Calculated properties

Crystal & System & Functional & Remark & Result \\
\hline
α-cristobalite SiO2(101) with a surface NH2 density of 4.9 nm⁻² & reaction NH2* + aniline → NHPh* + NH3 (surface group's replacement), calculated in a cell of 1.63 square nanometers & rev-vdW-DF2//r2SCAN+rVV10 & not checked against measurements; the surface is metastable, as it has a lower form & activation barrier (from the adsorbed state) 1.47 eV; transition-state energy (relative to the separated reactants) 0.79 eV; reverse barrier (from the adsorbed products) 1.43 eV; overall barrier (largest rise from any state to a later one, desorption included) 1.47 eV \\
Br/Si(001)-(2×1), Br-covered everywhere but the reaction site & reaction AsH3(g) → AsH2* + H* (dissociative adsorption) at the two atoms of one dimer (bare Si and bare Si), cell cross-section 2.36 nm² parallel to the surface & HSE06-D3(BJ)//r2SCAN+rVV10 with a CCSD(T) cluster correction & r2SCAN+rVV10 missed its lab check on barriers & activation barrier (from the adsorbed state) 0.69 eV; transition-state energy (relative to the separated reactants) -0.51 eV; reverse barrier 2.15 eV \\